Computed values

trigonal CdZnTe$_{2}$ in P3m1, constrained to the HgZnTe$_{2}$ lattice by LDA → electron band mass 0.07 m_e